Calculated properties

formula  case  functional  remark  result
methylated amorphous SiO2 (a model of SiOCH), with 2.8 Si-CH3 and 1.4 OH per nm²  reaction O-H* + Ru(tmm)(CO)3 → O-Ru(CO)3(tmm·H)* (Ru(tmm)(CO)3 = tricarbonyl(trimethylenemethane)ruthenium) at a full inhibitor layer of 1,3-diisopropylimidazol-2-ylidene (bound by IiPr + H* → C9H17N2*; 0.7 per nm²), 1.45 nm² cell, gas at 10 Pa  transition-state theory on HSE06-D3(BJ)//r²SCAN+rVV10  not checked against measurements; one patch of a glass that a learned potential made; the product can fall back, so it assumes a further step that takes 1 s; the slab may have a lower form; with estimated vibrations  log10 of the net rate per site in s⁻¹ at 150 °C, ignoring competing reactions -28.6; log10 of the net rate per site in s⁻¹ at 250 °C, ignoring competing reactions -25.8; log10 of the net rate per site in s⁻¹ at 350 °C, ignoring competing reactions -23.8
OH-terminated amorphous Al2O3 (7.2 OH nm⁻²)  reaction O-[C4H12NSi]* + HfCl4 → O-HfCl3* + [C4H12NSi]Cl at a full inhibitor layer of bis(dimethylamino)dimethylsilane (bound by SiMe2(NMe2)2 + H* → SiC4H12N* + C2H7N; 1.8 per nm²), 1.11 nm² cell, gas at 10 Pa  transition-state theory on ωB97M-V//r²SCAN+rVV10  not checked against measurements; an unconfirmed saddle; one patch of a glass that a learned potential made; the separated products may be too high; the slab has a lower form; with estimated vibrations  log10 of the net rate per site in s⁻¹ at 350 °C, ignoring competing reactions -4.3
OH-terminated amorphous HfO2 (6.7 OH nm⁻²)  reaction OctPO3H2* → OctPO3H2 at a full inhibitor layer of octylphosphonic acid (bound by OctPO3H2 + OH* → PC8H17O3* + H* + H2O; 5.0 per nm²), 1.19 nm² cell  transition-state theory on ωB97M-V//r²SCAN+rVV10  r2SCAN+rVV10 missed its lab check on layers' densities and losses; from a constrained structure, not a true saddle; one patch of a glass that a learned potential made; the loss may only thin the layer; with estimated vibrations  log10 of the net rate per site in s⁻¹ at 150 °C, ignoring competing reactions -8.6; log10 of the net rate per site in s⁻¹ at 250 °C, ignoring competing reactions -2.5; log10 of the net rate per site in s⁻¹ at 350 °C, ignoring competing reactions 1.7; log10 of the net rate per site in s⁻¹ at 450 °C, ignoring competing reactions 4.7
bare Ru(0001)  reaction Ni(dmap)2 → C10H23N2NiO2* + H* (by C-H scission; Ni(dmap)2 = bis(1-dimethylamino-2-propoxo)nickel), 1.57 nm² cell, gas at 10 Pa  transition-state theory on r²SCAN+rVV10  this method missed its lab check on sticking probabilities; the adsorbed molecule has a nearly broken bond; with estimated vibrations  log10 of the net rate per site in s⁻¹ at 150 °C, ignoring competing reactions 4.2; log10 of the net rate per site in s⁻¹ at 250 °C, ignoring competing reactions 4.2; log10 of the net rate per site in s⁻¹ at 350 °C, ignoring competing reactions 4.1; log10 of the net rate per site in s⁻¹ at 450 °C, ignoring competing reactions 4.1
bare (100) face of TiN  reaction CCTBA → Co2(CO)6* + C6H10* (CCTBA = dicobalt hexacarbonyl tert-butylacetylene) at a full inhibitor layer of aniline (bound by aniline → C6H6N* + ½ H2; 4.5 per nm²), less one molecule per cell,, 1.78 nm² cell, gas at 10 Pa  transition-state theory on r²SCAN+rVV10  not checked against measurements; from a constrained structure, not a true saddle; its electronic state is in doubt; the final products' energy is unknown; the inhibitors move aside, over an unknown barrier; with estimated vibrations  log10 of the net rate per site in s⁻¹ at 150 °C, ignoring competing reactions -54.1; log10 of the net rate per site in s⁻¹ at 250 °C, ignoring competing reactions -44.2; log10 of the net rate per site in s⁻¹ at 350 °C, ignoring competing reactions -37.4
clean Co(0001) surface  reaction CoCp(CO)2 → Co(C5H5)(CO)* + CO* (CoCp(CO)2 = dicarbonyl(cyclopentadienyl)cobalt) at a full inhibitor layer of acetylacetone (enol) (bound by Hacac → C5H7O2* + ½ H2; 2.7 per nm²), 1.47 nm² cell, gas at 10 Pa  transition-state theory on optB88-vdW//r²SCAN+rVV10  not checked against measurements; from a constrained structure, not a true saddle; the inhibitors move aside, over an unknown barrier; the top may be a constrained point on the way into the layer; with estimated vibrations  log10 of the net rate per site in s⁻¹ at 150 °C, ignoring competing reactions -11.1; log10 of the net rate per site in s⁻¹ at 250 °C, ignoring competing reactions -9.3; log10 of the net rate per site in s⁻¹ at 350 °C, ignoring competing reactions -8.1
bare Cu(111)  reaction [C8H18O3P]* + Ru(tmm)(CO)3 → [C8H18O3P]Ru(tmm)(CO)2* + CO (Ru(tmm)(CO)3 = tricarbonyl(trimethylenemethane)ruthenium) at a full inhibitor layer of octylphosphonic acid (bound by OctPO3H2 → PC8H18O3* + ½ H2; 5.4 per nm²), less one molecule per cell,, 1.48 nm² cell, gas at 10 Pa  transition-state theory on r²SCAN+rVV10  not checked against measurements; from a constrained structure, not a true saddle; its electronic state is in doubt; the final products' energy is unknown; the reference layer relaxed to a lower form; with estimated vibrations  log10 of the net rate per site in s⁻¹ at 150 °C, ignoring competing reactions -42.3; log10 of the net rate per site in s⁻¹ at 250 °C, ignoring competing reactions -34.4; log10 of the net rate per site in s⁻¹ at 350 °C, ignoring competing reactions -29.1
wurtzite CoO(0001) with 5.7 bridging OH per nm² (a model of cobalt's native oxide)  reaction O-H* + Ru(tmm)(CO)3 → O-Ru(CO)3(tmm·H)* (Ru(tmm)(CO)3 = tricarbonyl(trimethylenemethane)ruthenium) at a full inhibitor layer of ethanol (bound by EtOH + OH* → C2H5O* + H2O; 5.7 per nm²), less one molecule per cell,, 1.40 nm² cell, gas at 10 Pa  transition-state theory on rev-vdW-DF2//r²SCAN+rVV10  not checked against measurements; a higher saddle may lie on the way; a product has no bond to the surface, and might desorb; a surface atom is drawn up, over an unknown barrier; from a constrained structure, not a true saddle; other bonds change too; the constraint may raise the top; the product can fall back, so it assumes a further step that takes 1 s; this method nearly closes the oxide's gap; with estimated vibrations  log10 of the net rate per site in s⁻¹ at 150 °C, ignoring competing reactions -29.7; log10 of the net rate per site in s⁻¹ at 250 °C, ignoring competing reactions -26.3; log10 of the net rate per site in s⁻¹ at 350 °C, ignoring competing reactions -24.3
amorphous Ta2O5 with 4.7 OH per nm²  reaction Ru(tmm)(CO)3 → Ru(tmm)(CO)2* + CO (Ru(tmm)(CO)3 = tricarbonyl(trimethylenemethane)ruthenium) at a full inhibitor layer of butylphosphonic acid (bound by BuPO3H2 + OH* → PC4H10O3* + H2O; 4.7 per nm²), 1.27 nm² cell, gas at 10 Pa  transition-state theory on HSE06-D3(BJ)//r²SCAN+rVV10  not checked against measurements; a structure isn't fully relaxed; from a constrained structure, not a true saddle; one patch of a glass that a learned potential made; other bonds change too; the final products' energy is unknown; the inhibitors move aside, over an unknown barrier; the slab has a lower form; with estimated vibrations  log10 of the net rate per site in s⁻¹ at 150 °C, ignoring competing reactions -119.3; log10 of the net rate per site in s⁻¹ at 250 °C, ignoring competing reactions -96.7; log10 of the net rate per site in s⁻¹ at 350 °C, ignoring competing reactions -81.3
a-Si3N4 with an areal density of 4.3 per nm² for NH2 and 4.3 per nm² for NH  reaction N-H* + Ir(MeCp)(chd) → N-Ir(MeCp)(chd·H)* (Ir(MeCp)(chd) = (1,3-cyclohexadiene)(methylcyclopentadienyl)iridium), 1.16 nm² cell, gas at 10 Pa  transition-state theory on ωB97M-V//r²SCAN+rVV10  r2SCAN+rVV10 missed its lab check on sticking probabilities; its edge-sharing tetrahedra may be unusually reactive; one patch of a glass that a learned potential made; the product can fall back, so it assumes a further step that takes 1 s; the saddle may be that of another motion; the slab has a lower form; with estimated vibrations  log10 of the net rate per site in s⁻¹ at 150 °C, ignoring competing reactions -17.0; log10 of the net rate per site in s⁻¹ at 250 °C, ignoring competing reactions -16.2; log10 of the net rate per site in s⁻¹ at 350 °C, ignoring competing reactions -16.1; log10 of the net rate per site in s⁻¹ at 450 °C, ignoring competing reactions -16.0
bare Ta(110)  reaction SiMe3(NMe2) → SiMe3* + NMe2* (SiMe3(NMe2) = (dimethylamino)trimethylsilane), 1.23 nm² cell, gas at 10 Pa  transition-state theory on rev-vdW-DF2//r²SCAN+rVV10  this method missed its lab check on sticking probabilities; a higher saddle may lie on the way; an unconfirmed saddle; crowded by its periodic images; the product can fall back, so it assumes a further step that takes 1 s; with estimated vibrations  log10 of the net rate per site in s⁻¹ at 150 °C, ignoring competing reactions 1.3; log10 of the net rate per site in s⁻¹ at 250 °C, ignoring competing reactions 0.4; log10 of the net rate per site in s⁻¹ at 350 °C, ignoring competing reactions -0.4; log10 of the net rate per site in s⁻¹ at 450 °C, ignoring competing reactions -2.3
(2×1)-reconstructed Si0.5Ge0.5(100) with each dimer atom capped by one H  reaction MoCl5 → MoCl5* (in which the surface's Si-Ge bond parts), 1.22 nm² cell, gas at 10 Pa  transition-state theory on r²SCAN+rVV10  this method missed its lab check on sticking probabilities; a structure isn't fully relaxed; one random arrangement of the alloy; other bonds change too; the product can fall back, so it assumes a further step that takes 1 s; with estimated vibrations  log10 of the net rate per site in s⁻¹ at 150 °C, ignoring competing reactions -7.5; log10 of the net rate per site in s⁻¹ at 250 °C, ignoring competing reactions -8.6; log10 of the net rate per site in s⁻¹ at 350 °C, ignoring competing reactions -9.3; log10 of the net rate per site in s⁻¹ at 450 °C, ignoring competing reactions -9.9
hydroxylated m-ZrO2(-111) surface (4.5 bridging OH/nm²)  reaction O-H* + Zr(NMe2)4 → O-Zr(NMe2)3* + HNMe2 (Zr(NMe2)4 = tetrakis(dimethylamido)zirconium) at a full inhibitor layer of butanethiol (bound by BuSH + OH* → C4H9S* + H2O; 3.0 per nm²), less one molecule per cell,, 1.33 nm² cell, gas at 10 Pa  transition-state theory on HSE06-D3(BJ)//r²SCAN+rVV10  not checked against measurements; an unconfirmed saddle; other bonds change too; with estimated vibrations  log10 of the net rate per site in s⁻¹ at 150 °C, ignoring competing reactions 4.2; log10 of the net rate per site in s⁻¹ at 250 °C, ignoring competing reactions 3.2; log10 of the net rate per site in s⁻¹ at 350 °C, ignoring competing reactions 1.4
Cu2O(100) with 5.6 μ-OH/nm² (a copper native-oxide model) bearing the O-MoOCl3* product of O-H* + MoOCl4 → O-MoOCl3* + HCl  reaction MoOCl3* + H2 → MoHCl3(OH)*, 1.43 nm² cell, gas at 10 Pa  transition-state theory on optB88-vdW//r²SCAN+rVV10  not checked against measurements; the precursor's own reaction is doubtful; the product can fall back, so it assumes a further step that takes 1 s; with estimated vibrations  log10 of the net rate per site in s⁻¹ at 150 °C, ignoring competing reactions -21.1; log10 of the net rate per site in s⁻¹ at 250 °C, ignoring competing reactions -19.3; log10 of the net rate per site in s⁻¹ at 350 °C, ignoring competing reactions -18.1; log10 of the net rate per site in s⁻¹ at 450 °C, ignoring competing reactions -17.3
clean W(110) surface  reaction HfCp(NMe2)3 → Hf(C5H5)(NMe2)2* + NMe2* (HfCp(NMe2)3 = (cyclopentadienyl)tris(dimethylamido)hafnium) at a full inhibitor layer of butanethiol (bound by BuSH → C4H9S* + ½ H2; 6.1 per nm²), 1.48 nm² cell, gas at 10 Pa  transition-state theory on r²SCAN+rVV10  not checked against measurements; from a constrained structure, not a true saddle; the final products' energy is unknown; with estimated vibrations  log10 of the net rate per site in s⁻¹ at 150 °C, ignoring competing reactions -113.7; log10 of the net rate per site in s⁻¹ at 250 °C, ignoring competing reactions -93.4; log10 of the net rate per site in s⁻¹ at 350 °C, ignoring competing reactions -79.5
Mo(110)-(2×1)-O (0.5 ML, threefold hollow sites)  reaction Hf(NMe2)4 → C8H23HfN4* + H* (by C-H scission, on the surface's metal atoms; Hf(NMe2)4 = tetrakis(dimethylamido)hafnium) at a full inhibitor layer of butanethiol (bound by BuSH → C4H9S* + ½ H2; 5.0 per nm²), less one molecule per cell,, 1.82 nm² cell, gas at 10 Pa  transition-state theory on optB88-vdW//r²SCAN+rVV10  not checked against measurements; a product has no bond to the surface, and might desorb; an unconfirmed saddle; assumes that the H is carried off; the inhibitors move aside, over an unknown barrier; the reference layer relaxed to a lower form; with estimated vibrations  log10 of the net rate per site in s⁻¹ at 150 °C, ignoring competing reactions -16.1; log10 of the net rate per site in s⁻¹ at 250 °C, ignoring competing reactions -14.5; log10 of the net rate per site in s⁻¹ at 350 °C, ignoring competing reactions -13.3
amorphous WO3 with an OH density of 4.1 nm⁻², as a model of native W oxide  reaction O-H* + Mo(cht)(CO)3 → O-Mo(CO)3(cht·H)* (Mo(cht)(CO)3 = tricarbonyl(cycloheptatriene)molybdenum), 1.46 nm² cell, gas at 10 Pa  transition-state theory on rev-vdW-DF2//r²SCAN+rVV10  this method missed its lab check on sticking probabilities; a lower path may exist; one patch of a glass that a learned potential made; the product can fall back, so it assumes a further step that takes 1 s  log10 of the net rate per site in s⁻¹ at 150 °C, ignoring competing reactions -4.9; log10 of the net rate per site in s⁻¹ at 250 °C, ignoring competing reactions -7.0; log10 of the net rate per site in s⁻¹ at 350 °C, ignoring competing reactions -8.3; log10 of the net rate per site in s⁻¹ at 450 °C, ignoring competing reactions -9.3
amorphous MoO3 with 4.1 OH per nm² (a model of molybdenum's native oxide)  reaction [C2H3O2]* + MoCl5 → Cl* + [C2H3O2]MoCl4* at a full inhibitor layer of acetic acid (bound by AcOH + OH* → C2H3O2* + H2O; 4.1 per nm²), 1.46 nm² cell, gas at 10 Pa  transition-state theory on optB88-vdW//r²SCAN+rVV10  not checked against measurements; a structure isn't fully relaxed; from a constrained structure, not a true saddle; one patch of a glass that a learned potential made; the product can fall back, so it assumes a further step that takes 1 s; the reference layer relaxed to a lower form; with estimated vibrations  log10 of the net rate per site in s⁻¹ at 250 °C, ignoring competing reactions -4.1; log10 of the net rate per site in s⁻¹ at 400 °C, ignoring competing reactions -6.2; log10 of the net rate per site in s⁻¹ at 550 °C, ignoring competing reactions -7.5